According to r2SCAN, the recoil ejection of HfCl2 from the surface of hydroxylated monoclinic HfO2(-111) surface (terminal OH 2.3 nm⁻², bridging OH 2.3 nm⁻²) after OH-to-Cl substitution of 3.1 nm⁻² (whole-group outward normal kick of HfCl2 (shared ligands counted), surface bonds 5 Hf-O + 3 Cl-Hf, Hf depth 1.83 Å below the highest atom, 1.31 nm² cell at 0 K) (remark: not checked against measurements) has an unrelaxed removal energy of neutral HfCl2 (all atoms fixed) of 19.71 eV.